Computed values

hydroxylated monoclinic HfO2(-111), with 2.3 terminal OH, 2.3 bridging OH and 2.3 H2O per nm², surface Hf atom (bonded to 6 O, and to O of the adsorbate; 2.0 Å below the adsorbate-free surface's top heavy atom) beside intact adsorbed Mo(CO)6, coverage 0.76 per nm²; r²SCAN+rVV10; distance from Hf to its nearest bonded O neighbour 2.00 Å; longest Hf-O bond distance 2.20 Å; Hf(surface)-O(adsorbate) bond distance 2.58 Å
non-crystalline In–Ga–Zn oxide with [In]:[Ga]:[Zn] = 4:2:3, O atom (bonded to 2 In, 1 Ga and 1 Zn; 3.39 Å from the defect) at an O vacancy with one H 2.8 Å away (charge -1; as H on metal; the missing O was bonded to 3 In; the metals nearest to the vacant site are In at 1.9 Å, In at 2.0 Å, In at 2.5 Å, In at 3.1 Å and In at 3.2 Å); r2SCAN meta-GGA (remark: such values missed their lab check; a learned potential made the glass; metals trap two of the electrons, and in HSE06 such forms are almost never as stable as charge +1; the sign means little, as η is near 1); ¹⁷O quadrupolar coupling constant C_Q 2.04 MHz; ηQ 0.93
Ga-Zn-O in the amorphous phase (Ga:Zn at. ratio 1:1), Zn atom (bonded to 5 O at 1.93 to 2.29 Å), quenched structure 5, no defects; LAK on r²SCAN geometries (remark: such values missed their lab check; a learned potential made the glass; the sign means little, as η is near 1); QCC C_Q for Zn-67 -21.9 MHz
3C polytype of SiC (F-43m) in which zinc substitutes for 1.56% of the carbon atoms (7.6×10²⁰ dopants per cm³), periodic charge-neutral doping, pristine r2SCAN lattice constants, SOC not included; TASK on r²SCAN geometries (remark: not checked against measurements); calculated centroid of the lowest majority-spin in-gap impurity band above the VBM 1.16 eV; calculated lower band edge of the lowest impurity band in the majority-spin channel inside the gap, above the valence-band top 1.01 eV; calculated lowest majority-spin in-gap IB top above the VBM 1.62 eV; occupation of the lowest majority-spin impurity-derived band between the VBM and CBM 100 %; fraction on Zn of the lowest majority-spin impurity band in the gap 29 %; Zn-neighbor fraction of the lowest majority-spin IB in the gap 29 %
hydroxyl-covered β-phase Ga₂O₃(010), terminal OH 5.8 nm⁻², bridging OH 5.8 nm⁻², etch step *Ga + *OH + HI(g) → *Ga-I + H2O(g) (HI turning OH into H2O), simulation box with 1.37 nm² in-plane area; rev-vdW-DF2//r²SCAN+rVV10 (remark: not checked against measurements; a barrierless path may exist; a better way to the gas may need less; a higher saddle may lie on the way; the saddle covers only a later part of the step); largest forward energy span between any two states of the reaction profile, including desorption 1.22 eV
rhombohedral LAO (R-3c), Bi substituting for Al, charge-state-specific ground-state geometry; HSE06 hybrid DFT (remark: not checked against measurements); trap level Et − Ev (2+/0) 2.98 eV
amorphous SiO₂ with 4.1 OH groups/nm², O atom (in ClOV; bonded to V; accepting an H bond from O) of the adsorbed product of the step O-H* + O-VOCl2* → (O)2VOCl* + HCl (earlier: VOCl3 binds at O-H and loses Cl as HCl), at a coverage of 0.69/nm²; r²SCAN+rVV10 (remark: one small patch, and a learned potential made the glass; the surface is metastable, as it has a lower form; the product may have lower forms); d_O-V 1.57 Å; H···acceptor distance of the hydrogen bond accepted from O 2.01 Å; z coordinate relative to the highest non-hydrogen atom of the slab without adsorbate 0.6 Å
monoclinic zirconium dioxide, defect pair of C substituting for O and N substituting for O, charge 0, spin 1/2, on the O site with 4 Zr at a mean 2.21 Å and the O site with 3 Zr at a mean 2.09 Å, about C1 symmetry, nucleus: O with 3 Zr at 2.06 to 2.14 Å, 4.95 Å from the atom with the most spin; HSE06 hybrid DFT (remark: this charge is never the stable one); a_iso(¹⁷O) -10.7 MHz; axial component of the ¹⁷O hyperfine tensor, (A∥ − A_iso)/2 -1.56 MHz; ¹⁷O quadrupole coupling constant -0.94 MHz; quadrupolar asymmetry parameter ηQ 0.28; local spin population from Voronoi analysis 0.010 electrons; s contribution to the site's PAW-sphere spin magnetisation 0.001 electrons
tantalum nitride (TaN) (P-62m), Be substituting for N, chemical potentials bounded by the elemental phases or spontaneous vacancy formation, competing compounds not considered; RPBE on r²SCAN geometries (remark: not checked against measurements; may not be converged with the cell's size); heat of solution of bulk beryllium at the Ta-rich limit 2.40 eV; heat of solution of bulk beryllium at the N-rich limit 4.37 eV
O2 adsorbed on Ru(10-15) precovered with 2.2 tmm per nm², 1.35 nm² cell, tmm: trimethylenemethane; rev-vdW-DF2 (remark: the layer rearranges into a lower form than its reference; an adsorbed state may be short-lived; it may split as it lands; the search may have missed a lower arrangement of the layer); shortest interfacial O–Ru bond, adsorbate O to surface Ru 1.90 Å; d_O–O of the adsorbed species 1.47 Å
Cl-exchanged Ge(100)-(2×1):H (one H per dimer atom) with 6.3 H per nm² converted to Cl, removal of one surface atom as GeCl2(g), periodic surface cell, 1.28 nm² in area; HSE06//r²SCAN+rVV10 (remark: not checked against measurements; an upper bound); removal energy of the most easily removed site found, with surface species providing any ligands 3.20 eV
In-Zn-O in the amorphous phase (In:Zn at. ratio 1:5), O atom (bonded to 4 Zn; 2.96 Å from the defect) at an O vacancy holding one H (charge +1; as H on metal; the missing O was bonded to 2 In and 1 Zn; nearest metals Zn at 2.0 Å, In at 2.1 Å, In at 2.5 Å, Zn at 2.8 Å and Zn at 3.2 Å); LAK on r²SCAN geometries (remark: such values missed their lab check; a learned potential made the glass); ¹⁷O quadrupolar coupling constant C_Q -2.35 MHz
product complex of the gas-phase ligand exchange Rh(acac)(cod) + AlI3 → Rh(cod)I + Al(acac)I2, singlet; acac: acetylacetonate, cod: 1,5-cyclooctadiene; ωB97X-D3(BJ); length of the Rh–O bond that is cleaved in the reaction 3.46 Å; rhodium-oxygen bond order from Mayer analysis for the bond that the reaction breaks 0.00; length of the Al–I bond that is cleaved in the reaction 2.97 Å; aluminum-iodine bond order from Mayer analysis for the bond that the reaction breaks 0.22; d(Rh–I) for the bond formed by the reaction 2.60 Å; bond order (Mayer) of the Rh–I bond formed on going from reactants to products 0.87
SnCu₃ (Pmmn), D0a, cell axes b < c < a, [100] uniaxial tensile loading, transverse and shear stresses relaxed; r2SCAN meta-GGA; shortest Cu–Cu bond length at peak stress among bonds present in the unstrained crystal 2.58 Å; largest separation of initially neighboring copper atoms at the highest stress reached 3.11 Å; shortest Cu–Sn bond length at peak stress among bonds present in the unstrained crystal 2.69 Å; max. Cu-Sn interatomic distance at max. stress (zero-strain neighbor list) 3.01 Å
α-aluminum oxide, defect pair of C substituting for Al and Cl substituting for O, charge-state-specific ground-state geometry; DD-r²SCAN (remark: not checked against measurements); relaxation volume for q = +1, EF at the VBM 10.3 Å³; Ω_rel for q = +1 with EF at the conduction-band minimum 18.4 Å³
the reaction SiI2CH3* → SiICH3* + I* on Si-terminated ZrSi2(021) (axes c < a < b); rev-vdW-DF2 (remark: this method missed its lab check); activation energy from the adsorbed reactant 0.26 eV